Calculated properties

formula, system, theory, remark, ⁶⁹Ga quadrupole coupling constant [MHz], Voronoi spin population of the atom [electrons]
gallium(III) nitride (GaN), "complex formed by a fluorine interstitial defect and germanium on the gallium site, charge +1, spin 1/2, about C1 symmetry, nucleus: Ga with 4 N at 1.89 to 1.95 Å, 1.89 Å from the atom with the most spin", PBEsol on HSE06 geometries, this charge is never the stable one, 17.8, 0.001
β-gallium(III) oxide, "complex formed by a vacancy on the gallium sublattice and beryllium on the gallium site, charge -1, spin 1/2, on the Ga site with 4 O at a mean 1.84 Å and the Ga site with 6 O at a mean 2.00 Å, about C1 symmetry, nucleus: Ga with 4 O at 1.80 to 1.97 Å, 2.78 Å from the atom with the most spin", DD-PBE0 on HSE06 geometries, this charge is never the stable one; the ground state is unsure, 48.8, -0.002